First-principles data

## hexagonal Mg3PdAl3Ge2(10-10) surface (space group No. 189), thickness t = 5.8 Å
HSE06 results
density of states within about 0.2 eV of the Fermi energy: 0.231 states/eV per atom

## hexagonal SrPdAs(11-20) surface (space group No. 194), thickness t = 8.5 Å
r²SCAN results
density of states within about 0.2 eV of the Fermi energy: 0.776 states/eV per atom

## WMoIrAg, (001) surface slab, ≈10-Å-thick layer, indices in the ordered crystal's lattice basis
HSE06 results
density of states within about 0.2 eV of the Fermi energy: 0.734 states/eV per atom

## tetragonal V3Mo2Rh(110) surface (space group No. 123), thickness t = 6.4 Å
PBEsol results
density of states within about 0.2 eV of the Fermi energy: 1.108 states/eV per atom

## monoclinic Si3CSn2 (space group No. 8)
r²SCAN results
density of states within about 0.2 eV of the Fermi energy: 0.049 states/eV per atom

## CoNiZn2 (space group Fm-3m), (110) surface, 6.0 Å film
BEEF-vdW results
density of states within about 0.2 eV of the Fermi energy: 0.949 states/eV per atom
spin polarization ratio near the Fermi energy: -54.48 %
maximum spin magnetic moment on a single atom: 1.125 Bohr magnetons

## Ir5Rh4 (space group Immm), (001) surface, 22.8 Å film
HISS results
density of states within about 0.2 eV of the Fermi energy: 0.795 states/eV per atom

## tetragonal Ti3Au5 (space group No. 123)
AM05 results
density of states within about 0.2 eV of the Fermi energy: 0.920 states/eV per atom
maximum spin magnetic moment on a single atom: 0.279 Bohr magnetons

## tetragonal InAu2Sb(110) surface (space group No. 123), thickness t = 5.6 Å
r²SCAN+SOC results
remark: doubtful
density of states within about 0.2 eV of the Fermi energy: 0.429 states/eV per atom

## tetragonal SrCu2As2(100) surface (space group No. 129), thickness t = 4.2 Å
HSE06 results
density of states within about 0.2 eV of the Fermi energy: 0.318 states/eV per atom

## tetragonal Sr4Au2N(100) surface (space group No. 139), thickness t = 12.6 Å
r²SCAN results
density of states within about 0.2 eV of the Fermi energy: 0.499 states/eV per atom

## MgTiAu4, (010) surface slab, film thickness ca. 9 Å, Miller indices {001} in the underlying tetragonal lattice, Ag substitution at the outermost Au positions
PBEsol results
density of states within about 0.2 eV of the Fermi energy: 0.816 states/eV per atom

## trigonal SrMgPt2Si2 (space group No. 164)
r²SCAN+D3(BJ)-ATM+SOC results
density of states within about 0.2 eV of the Fermi energy: 0.364 states/eV per atom

## V2IrTe6 (space group C2/m)
LDA results
density of states within about 0.2 eV of the Fermi energy: 0.724 states/eV per atom
spin polarization ratio near the Fermi energy: 53.17 %
maximum spin magnetic moment on a single atom: 1.449 Bohr magnetons

## AuIn (space group P63/mmc), (10-10) surface, 14.9 Å film
LDA results
remark: doubtful
density of states within about 0.2 eV of the Fermi energy: 0.381 states/eV per atom

## rhombohedral YNi2CuGa4(11-20) surface (space group No. 166), thickness t = 10.1 Å
LDA results
density of states within about 0.2 eV of the Fermi energy: 0.457 states/eV per atom

## monoclinic Sr2Pt2Al3(001) surface (space group No. 12), thickness t = 19.4 Å
LDA results
density of states within about 0.2 eV of the Fermi energy: 0.403 states/eV per atom

## tetragonal Ti4CoGe3(101) surface (space group No. 140), thickness t = 4.4 Å
r²SCAN results
density of states within about 0.2 eV of the Fermi energy: 0.839 states/eV per atom

## Bi3SbTe2 (space group C2/c), (010) surface, 20.9 Å film
r²SCAN results
density of states within about 0.2 eV of the Fermi energy: 0.560 states/eV per atom

## tetragonal Ti2Ru3Ni2Al3(110) surface (space group No. 99), thickness t = 6.4 Å
r²SCAN+rVV10 results
density of states within about 0.2 eV of the Fermi energy: 0.610 states/eV per atom

## Mg3TaPd4 (space group P4/mmm), (110) surface, 8.3 Å film
HSE06 results
density of states within about 0.2 eV of the Fermi energy: 0.436 states/eV per atom

## tetragonal CrMnAl2(110) surface (space group No. 99), thickness t = 10.2 Å
r²SCAN+rVV10 results
density of states within about 0.2 eV of the Fermi energy: 0.620 states/eV per atom

## tetragonal CaYPt2(110) surface (space group No. 123), thickness t = 12.2 Å
r²SCAN+SOC results
remark: doubtful
density of states within about 0.2 eV of the Fermi energy: 0.479 states/eV per atom

## orthorhombic Au3In5Sb (space group No. 44)
GAM results
density of states within about 0.2 eV of the Fermi energy: 0.328 states/eV per atom